formula & system & theory & remark & binding energy of the Mo 3d5/2 photoemission line (zero at the Fermi level, calibrated using one measured line) [eV] & Mo 3d5/2 CLS relative to the substrate component [eV] & Mo 3d5/2 XPS shift due to initial-state effects, measured from the substrate's own peak [eV] & final-state component of the Mo 3d5/2 CLS (referenced to the substrate line) [eV] \\
\hline
pristine molybdenum (110) substrate & Mo atom (bonded to 6 C, and to 4 Mo of the surface) of intact adsorbed Mo(C6H6)2, at a coverage of 0.89/nm² & r2SCAN ΔSCF on r2SCAN+rVV10 geometries & its lab check passed, but had no case like this; partly dissociated, with a bond stretched by over 18%; less sure for a transition metal in a compound & 227.52 & -0.38 & -0.29 & -0.09 \\